Computed values

bare CoSi2(111), ending in a Si-Co-Si trilayer, I atom (in HfI3; bonded to Hf) of reacted HfI4 (split into HfI3 (on Co and Si) and I (on Co and Si)), coverage 0.91 per nm²; r²SCAN+rVV10 (remark: other products may be lower); interatomic distance between bonded I and Hf atoms 2.74 Å; perpendicular height above the outermost heavy atom of the adsorbate-free substrate 3.5 Å